First-principles data

Within r²SCAN, Nb3Ba2KO9 [#164] is found to have a formation energy per atom of -3.03 eV per atom.

Al2Sr3As4 [#15] was studied in r2SCAN+rVV10, where its formation energy per atom equals -1.17 eV per atom.

PbSc3O [#221] was studied in r2SCAN+rVV10, where its formation energy per atom equals -1.54 eV per atom.

Within r2SCAN+rVV10, Ga4Sb3As [#121] is found to have a formation energy per atom of -0.25 eV per atom.

WAl [Pm-3m] was studied in r²SCAN, where its formation energy per atom equals 0.36 eV per atom.

ZrNb2N2 [R-3m] was studied in r²SCAN, where its formation energy per atom equals -1.30 eV per atom.

Within r2SCAN+rVV10, Al2Ca5Sb6 [#55] is found to have a formation energy per atom of -0.95 eV per atom.

germanium monoxide [#19] was studied in r²SCAN, where its formation energy per atom equals -1.17 eV per atom. Measurements on GeO (phase not stated) find a formation enthalpy of -261.9 kJ/mol, or -1.357 eV/atom (298.15 K, brown form).

Within r²SCAN, RhLa3Se2 [#139] is found to have a formation energy per atom of -1.74 eV per atom.

Within r2SCAN+rVV10, Sc2SrO2 [#139] is found to have a formation energy per atom of -2.45 eV per atom.

Nb3TiO6 [#148] was studied in r²SCAN, where its formation energy per atom equals -2.80 eV per atom.

Within r²SCAN, IrY3O7 [#63] is found to have a formation energy per atom of -2.94 eV per atom.

Pd6Nd3Sb5 [#59] was studied in r²SCAN, where its formation energy per atom equals -0.95 eV per atom.

CsCuMgS2 [I-4m2] was studied in r²SCAN, where its formation energy per atom equals -1.22 eV per atom.

Within r²SCAN, In3ZnTi4 [#123] is found to have a formation energy per atom of -0.26 eV per atom.

titanium(III) oxyfluoride [#123] was studied in LDA, where its formation energy per atom equals -3.45 eV per atom.

Within r²SCAN, hafnium(IV) nitride [#63] is found to have a formation energy per atom of -1.85 eV per atom.

Ni2Fe3 [#123] was studied in r²SCAN, where its formation energy per atom equals -0.07 eV per atom.

Zr3Te4S2 [C2/m] was studied in rev-vdW-DF2, where its formation energy per atom equals -1.13 eV per atom.

Within r²SCAN, CdGa4As4Se [R3m] is found to have a formation energy per atom of -0.49 eV per atom.

Al3PtMg3Ge2 [#189] was studied in r²SCAN, where its formation energy per atom equals -0.50 eV per atom.

Zr8ON2 [#12] was studied in r²SCAN, where its formation energy per atom equals -1.30 eV per atom.

Within r²SCAN, Al3YGe3 [#194] is found to have a formation energy per atom of -0.32 eV per atom.

Within r2SCAN+rVV10, TbRb5O4 [#59] is found to have a formation energy per atom of -1.86 eV per atom.